LDA gives the titanium lead oxide Ti₃PbO (Pm3̄m) (remark: doubtful) a heat of formation of -1.26 eV/atom.
r2SCAN gives NbVMo₄ intermetallic (P2₁/m) (biaxial ε∥ = +1.2%, (001) plane) an a-axis lattice constant of 2.766 angstrom, a lattice constant b of 4.491 angstrom, a c-axis lattice parameter of 15.23 angstrom, a ρ of 9.266 g cm⁻³, an average nearest-neighbor distance ⟨dNN⟩ of 2.662 angstrom and a shortest Nb–X distance (X in the first shell) of 2.750 angstrom.
r2SCAN gives O₂SeY₄ (R3̄m) (biaxial ε∥ = +1%, (112̄0) plane) a calculated VBM–CBM gap of 0.00 eV.
HSE06 gives the magnesium bismuth iodide Mg₂BiI (P4/mmm) (remark: doubtful: it includes the strain energy of another functional's geometry) a heat of formation of -0.47 eV/atom.
r2SCAN predicts that GeLa₂N₂Rh₂Si (Imma) (under an applied pressure of 2.5 GPa) has a longest Si–neighbour distance in the first coordination sphere of 1.761 angstrom and a relative change in volume ΔV/V0 of -1.587 %.
SevenNet-0 (machine-learned potential) gives Mg₄Mn₃S₆Se (R3m) an elastic tensor component C44 of 16.42 GPa, a Poisson's ratio (Hill) of 0.336, an isotropic aggregate VP of 5.317 km/s, an aggregate shear-wave velocity VS of 2.644 km/s and an elastic-constant Debye temperature TD of 309.5 K.
MACE-MPA-0 (machine-learned potential) predicts that the scandium titanium nitride Sc₂TiN₃ (P3̄m1) has a heat of formation of -1.91 eV/atom.
PBEsol gives the strontium gallium tantalum oxide SrGaTaO₅ (C2/c) (+1.5% strain along the [010] axis, no transverse cell relaxation) a CBM effective mass of 0.63 m_e.
HSE06 predicts that the gold silver antimonide AuAg₂Sb₄ (C2/m) has a density of states within about 0.2 eV of the Fermi energy of 0.286 states/eV per atom.
SevenNet-l3i5 (machine-learned potential) predicts that the lithium neptunium selenide Li₃NpSe₄ (Fmmm) has a lowest optical-branch frequency at the BZ center (negative for an imaginary mode) of 56.20 cm^-1.
SevenNet-l3i5 (machine-learned potential) gives the platinum phosphide PtP (R3̄m) (remark: doubtful: it includes the strain energy of another functional's geometry) a heat of formation of -0.38 eV/atom.
HSE06 predicts that anti-ThCr2Si2-type BiGd₂O₂ ((001) biaxial strain, ε∥ = +2%, ε⊥ = 0) has a calculated VBM–CBM gap of 0.00 eV.